Simulation summary

Compound & Symmetry & experiment & Functional & Bulk elastic modulus [GPa] \\
\hline
Cr$_2$AlC MAX phase & #194 & bulk modulus 166 GPa (anvil cell compression) & DFT-r2SCAN & 167 \\
Ni$_2$Pt$_3$Cu & #123 & - & DFT-r2SCAN & 225 \\
La$_2$RhIr$_3$Si$_4$ & #115 & - & DFT-r2SCAN & 149 \\
Ca2Sn3Bi3 & P-62m & - & r2SCAN+rVV10 & 40 \\